Calculated properties

[QSGW with the vertex] As3InSiZn (space group Cm): quasiparticle band gap from QSGW including vertex corrections = 0.94 eV, smallest direct gap in vertex-corrected quasiparticle self-consistent GW = 0.94 eV
[QSGW with the vertex] CuAu-I ordered In0.5Ga0.5As: quasiparticle band gap from QSGW including vertex corrections = 0.74 eV, smallest direct gap in vertex-corrected quasiparticle self-consistent GW = 0.74 eV; vs experiment: In0.5Ga0.5As (alloy): band gap = 0.8 eV (polycrystal, 100 K, direct, n = 5e16 to 2.5e18 cm-3, photoconductivity); In0.5Ga0.5As (alloy, F-43m): band gap = 0.72 eV (polycrystal, 300 K, direct, n = 5e16 to 2.5e18 cm-3, photoconductivity)